DFT results

| formula | case | functional | remark | result |
|---|---|---|---|---|
| *CH3C(CH2)N → *CH2C(CH2)N + *H on the Ni/Si-terminated NiSi(111) facet | - | harmonic transition-state theory on rev-vdW-DF2 | this method missed its lab check on barriers; the surface itself rearranges | lg(k_rev/s⁻¹) at 300 °C, site-normalised, unit coverages 1.4 |
| SiH3N(CH3)2* → SiH2N(CH3)2* + H* on the Si-terminated (10-11) surface of hexagonal MoSi2 | - | harmonic transition-state theory on optB88-vdW//rev-vdW-DF2 | the same calculation in rev-vdW-DF2 missed its lab check on barriers; the surface itself rearranges | lg(k_rev/s⁻¹) at 300 °C, site-normalised, unit coverages -2.3 |
| SiH2Cl2* → SiHCl2* + H* on Si-terminated C54-TiSi2(111) with preadsorbed N(CH3)2 at 3.7 nm⁻² | supercell area of 1.36 nm² | harmonic transition-state theory on RPBE//rev-vdW-DF2 | the layer rearranges into a higher form than its reference, and a lower one may exist | lg(k_rev/s⁻¹) at 300 °C, site-normalised, unit coverages 4.2; common logarithm of the reaction probability per surface collision from the gas phase at 300 °C, layer blocking not included -18.1 |
| the reaction Al(CH3)3I* → Al(CH3)2I* + CH3* on Al/Sc-terminated Al3Sc(111) | - | harmonic transition-state theory on rev-vdW-DF2 | this method missed its lab check on barriers; no saddle, as the path falls straight to the products | lg(k_rev/s⁻¹) at 300 °C, site-normalised, unit coverages 5.5 |
| reaction NH3* + Cl* → NH2* + HCl* on Rh(111) precovered with 4.0 Cl per nm² | supercell area of 1.01 nm² | harmonic transition-state theory on rev-vdW-DF2 | this method missed its lab check on clean surfaces' barriers; an adsorbed state may be short-lived; only an estimate, as no saddle converged | lg(k_rev/s⁻¹) at 300 °C, site-normalised, unit coverages 10.6 |
| the reaction SiClF3* → SiClF2* + F* on Si-terminated CoSi2(111) | - | harmonic transition-state theory on RPBE//rev-vdW-DF2 | - | lg(k_rev/s⁻¹) at 300 °C, site-normalised, unit coverages -0.6; log10 of the reactive uptake coefficient per gas-surface collision at T = 300 °C -16.8 |
| conversion of Ru(PF3)* to PF3* and Ru* on the phosphorus-covered (5.9 atoms/nm²) (0001) face of ruthenium | supercell area of 1.02 nm² | harmonic transition-state theory on optB88-vdW//rev-vdW-DF2 | the same calculation in rev-vdW-DF2 missed its lab check on clean surfaces' barriers; the surface itself rearranges; an adsorbed state may be short-lived; the barrier may be too low, as DFT didn't follow the whole path | lg(k_rev/s⁻¹) at 300 °C, site-normalised, unit coverages 4.9 |
| reaction Cu(hfac)* + H* → Cu* + Hhfac* on Al-terminated θ-CuAl2(001) | Hhfac: hexafluoroacetylacetone (enol), hfac: hexafluoroacetylacetonate | harmonic transition-state theory on optB88-vdW//rev-vdW-DF2 | the same calculation in rev-vdW-DF2 missed its lab check on barriers; the surface itself rearranges; a lower path, on which other bonds change too, may exist | lg(k_rev/s⁻¹) at 300 °C, site-normalised, unit coverages 3.5 |
| Ti(NH)F3(ad) → Ti(HF)NF2(ad) on TiN(100) (N/Ti-terminated) | - | harmonic transition-state theory on r²SCAN+rVV10//rev-vdW-DF2 | the same calculation in rev-vdW-DF2 missed its lab check on barriers; a bond is so stretched that an adsorbate may be little more than its pieces | decadic logarithm of the backward rate coefficient in s⁻¹ at 300 °C 11.7 |
| loss of one H atom from adsorbed HCOOH to the Cu(111) surface, leaving HCOO* and H* | - | harmonic transition-state theory on RPBE//rev-vdW-DF2 | - | lg(k_rev/s⁻¹) at 300 °C, site-normalised, unit coverages 6.5; log10 of the reactive uptake coefficient per gas-surface collision at T = 300 °C -9.2 |
| SiBr3CH3(a) → SiBr2CH3(a) + Br(a) on the Si-terminated (110) face of Mo3Si | - | harmonic transition-state theory on RPBE//rev-vdW-DF2 | DFT didn't follow the whole path | lg(k_rev/s⁻¹) at 300 °C, site-normalised, unit coverages 0.1; log10 of the reactive uptake coefficient per gas-surface collision at T = 300 °C -11.4 |
| reaction Ru(chd)(CO)3* → Ru(cyclo[CH2CHCHCHCHCH])(CO)3* + H* on Ru/Si-terminated CsCl-type RuSi(110) | chd: 1,3-cyclohexadiene | harmonic transition-state theory on RPBE//rev-vdW-DF2 | the barrier may be too low, as DFT didn't follow the whole path | lg(k_rev/s⁻¹) at 300 °C, site-normalised, unit coverages 9.3; log10 of the reactive uptake coefficient per gas-surface collision at T = 300 °C -15.7 |